Computed values

- a-InGaZnO$_{4}$, O vacancy (charge +1; the missing O was bonded to 2 In and 1 Ga; nearest metals In at 2.1 Å, In at 2.2 Å, Ga at 3.0 Å, In at 3.2 Å and Ga at 3.5 Å): HSE06 (remark: not checked against measurements; a learned potential made the glass; it may ionize in a larger cell) ΔE vs. the mean of the q+1 and q−1 charge states (state q never stable if ΔE > 0) 0.35 eV